DFT results

* La$_{12}$Ni$_8$O$_{27}$ (#8), (001) slab, on: anion: r²SCAN+U adsorption energy of atomic hydrogen on a surface anion -1.19 eV